[GGA-PBE] CuAl4 (space group C2/m), (001) slab, thickness t = 17.8 Å: mean distance to the nearest neighbour = 2.652 Å, distance between the film's outermost nuclei = 16.12 Å, shortest distance between two atoms = 2.610 Å